Compound & Symmetry & experiment & Functional & Modulus of elasticity in shear (isotropic) [GPa] & Aggregate Young's modulus [GPa] & ν$_{iso}$ & Elastic constant C$_{11}$ [GPa] & Elastic constant C$_{12}$ [GPa] & Elastic constant C$_{13}$ [GPa] \\
\hline
orthorhombic CsPbBr3 & Pnma & Young's modulus 15.8 GPa & PBE0 & 6.98 & 18.5 & 0.328 & 28.5 & 10.6 & 16.8 \\
B2 CoAl & - & Young's modulus 294 GPa (B2) & LDA & 134 & 332 & 0.235 & 349 & 139 & 139 \\